formula, symmetry, functional, result
VYB₄, #55, r2SCAN meta-GGA, perceptual lightness L* 74; CIELAB red-green coordinate a* -1; CIELAB b* 1; C* 1
Zn₄Pt₁₅Ni, #123, r2SCAN meta-GGA, E_f -0.31 eV atom⁻¹
AtI, #63, r2SCAN+rVV10, energy separation ΔE to the next valence band 0.00 eV
Bi₅Ga₂Sr₄, #10, r2SCAN+rVV10, perceptual lightness L* 75; CIELAB red-green coordinate a* -3; CIELAB b* -1; C* 3
Ce₂Se₃O₉, #62, HSE06 hybrid DFT, largest unsigned sphere-projected magnetic moment among cerium sites 0.95 Bohr magnetons
GaOsFeNb, #216, r2SCAN meta-GGA, abs(m_spin) on Fe (SOC) 2.44 Bohr magnetons; abs(m_spin) on Os (SOC) 0.16 Bohr magnetons
AlInMnTe₄, #82, r2SCAN+rVV10, B0 30 GPa
CoSr₄SbO₈, #65, r2SCAN+U shifted to the HSE06 gap, "photon energy hν at the 1 per micron onset of direct absorption 3.64 eV; calculated blueshift of the absorption onset from the bandgap 0.53 eV; photon energy hν at the 10 per micron onset of direct absorption 3.72 eV; 589 nm absorption coefficient due to k-conserving transitions 0.00 per μm; ideal solar cell efficiency η (thickness L = 0.5 μm, direct absorption) 1.0 %"
Ga₄Sc₂Ca, #71, r2SCAN meta-GGA, PDOS(EF) of calcium 3d orbitals per eV per atom of Ca 0.31; PDOS(EF) of scandium 3d orbitals per eV per atom of Sc 1.15; PDOS(EF) of gallium 4s orbitals per eV per atom of Ga 0.019; PDOS(EF) of gallium 4p orbitals per eV per atom of Ga 0.34
Cs4ZnS3, P21/c, r2SCAN+rVV10, Cs 5p electron count per atom (filled states) 6.0; VBM-referenced center of mass of the occupied Cs 5p partial DOS -8.13 eV; Zn 3d electron count per atom (filled states) 10; VBM-referenced center of mass of the occupied Zn 3d partial DOS -5.70 eV; S 3p electron count per atom (filled states) 5.4; VBM-referenced center of mass of the occupied S 3p partial DOS -0.76 eV
Sn₃CuCa₂, #25, r2SCAN meta-GGA, bulk resistivity times mean free path along the axis where the product is largest 35.6 ×10⁻¹⁶ Ω m²
Ca3Cu2Ge2P4, P-3m1, r2SCAN+rVV10, intraband plasma frequency 1.05 eV; Fermi velocity vF (rms) 3.02 ×10⁵ m/s; product of resistivity and mean free path 147 ×10⁻¹⁶ Ω m²; smallest intraband plasma frequency 0.55 eV; largest intraband plasma frequency 1.23 eV; resistivity scaling figure of merit ρλ for the best axis 114 ×10⁻¹⁶ Ω m²
Zr2CoPt, Pmc21, r2SCAN meta-GGA, stiffness matrix element C11 213 GPa; stiffness matrix element C12 145 GPa; stiffness matrix element C13 122 GPa; stiffness matrix element C22 210 GPa; stiffness matrix element C23 134 GPa; stiffness matrix element C33 162 GPa
AgFeSc₂C, #123, r2SCAN meta-GGA, V/N 15.7 Å3/atom
HfAg₂F₆, #136, r2SCAN shifted to the HSE06 gap, refractive index in the long-wavelength limit 1.54; ε_inf 2.37; index of refraction at 589 nm 1.55; long-wavelength birefringence 0.016; birefringence (λ = 589 nm) 0.016; Abbe value 61
Sr3P2, Ia-3, r2SCAN+rVV10, V/N 35.7 Å3/atom
BiCu2Se3, Cc, r2SCAN+rVV10, bismuth electric field gradient (Vzz) -13.5 ×10²¹ V/m²; (Vxx − Vyy)/Vzz at the Bi site 0.49; Bi NQCC (absolute value) 138 MHz; frequency of the uppermost Bi NQR line 22.6 MHz
Ag₆SbF₁₂, #148, r2SCAN meta-GGA, d(log moment)/d(log volume) -0.06; bulk modulus 45.9 GPa
Pt₅Sr₂Ge₄, #69, r2SCAN meta-GGA, interband contribution to ε2 at 0.5 eV 64; interband contribution to ε2 at 0.75 eV 39; interband contribution to ε2 at 1 eV 26; interband contribution to ε2 at 1.25 eV 23; interband contribution to ε2 at 1.5 eV 17; interband contribution to ε2 at 2 eV 12
Ga₁₂MgY₄, #229, r2SCAN meta-GGA, yttrium electric field gradient (Vzz) 3.81 ×10²¹ V/m²; (Vxx − Vyy)/Vzz at the Y site 0.00; magnesium electric field gradient (Vzz) 0.00 ×10²¹ V/m²
CoTiLiSi, #216, r2SCAN meta-GGA, V/N 11.6 Å3/atom
Al₆Pt₄Ca, #187, r2SCAN meta-GGA, B0 143 GPa
Ca3PdN, Pm-3m, r2SCAN meta-GGA, E_f -0.75 eV atom⁻¹
CuCrTaS4, Imma, r2SCAN meta-GGA, Cr NQCC (absolute value) 5.87 MHz; frequency of the uppermost Cr NQR line 3.21 MHz; tantalum electric field gradient (Vzz) -8.93 ×10²¹ V/m²; (Vxx − Vyy)/Vzz at the Ta site 0.62; Ta NQCC (absolute value) 684 MHz; frequency of the uppermost Ta NQR line 141 MHz